DFT results

[HSE06 + one-dimensional multiphonon theory] 4H-SiC [P63mc], hydrogen–aluminum defect pair (H(i)–Al(Si)), quasi-cubic Si site, spin moment 1 μB in charge state -1 and 0 μB in charge state -2 (remark: one charge is never the lowest (negative U); the pair isn't bound at some charges; such values missed their lab check badly, and real capture can be far faster): electron trapping cross-section at room temperature, direct multiphonon mechanism, trap charge -1 before capture = 6.9e-18 cm², electron trapping cross-section at 150 K, direct multiphonon mechanism, trap charge -1 before capture = 1.5e-18 cm², electron trapping cross-section at 450 K, direct multiphonon mechanism, trap charge -1 before capture = 1.7e-17 cm², electron capture coefficient Cn at room temperature by direct multiphonon capture, initial charge state -1 = 1.4e-10 cm³/s, activation energy of the electron capture cross-section near 300 K, charge state -1 = 0.06 eV